Simulation summary

PBEsol run on hcp Co (P63/mmc), Mg migration by the vacancy mechanism, path: the lowest for long-range travel, on Co's site, paired with a vacancy of Co (remark: a rival form or path lies close; the same calculation in RPBE missed its lab check) finished: minimum eigenvalue of ΔP_ij = P_ij(saddle) − ⟨P_ij(ground state)⟩, averaged over orientations, P being the elastic dipole tensor (positive for expansion) = -3.3 eV, middle eigenvalue of ΔP = P_saddle − ⟨P_ground state⟩, with ⟨ ⟩ the average over orientations (positive for lattice expansion) = 3.5 eV, highest principal value of the activation elastic dipole tensor (saddle point minus orientation-averaged ground state, positive for expansion) = 5.9 eV